First-principles data

At the HSE06 level, CoAgSe<sub>2</sub> in I-42d, tetragonal (remark: doubtful) shows a formation enthalpy of -0.3 eV/atom.